Simulation summary

compound & system & theory & remark & result \\
\hline
an extra O atom in amorphous Ru50Ta50 & mean over cells, without zero-point energy & PBEsol on rescaled r2SCAN geometries & not checked against measurements; a learned potential made the glass & solution energy at the most stable site (per atom, from triplet O2 gas) -3.31 eV \\
gas-phase dissociative ionization e⁻ + GaMe(SiMe3) → Ga(SiMe3)⁺ + CH3 + 2 e⁻ & - & ωB97M-V//ωB97X-D3(BJ) & not checked against measurements & thermochemical threshold energy at 0 K 8.27 eV \\